First-principles data

* BiCl₆CsMn (No. 149): PBEsol+DMFT largest screened d-shell local moment in the paramagnetic phase 4.877 μ_B, largest instantaneous d-shell magnetic moment 4.889 μ_B
* AlCo₂Ta₂ (No. 127): PBEsol+DMFT largest screened d-shell local moment in the paramagnetic phase 0.142 μ_B, largest instantaneous d-shell magnetic moment 1.424 μ_B, m*/m_band 1.205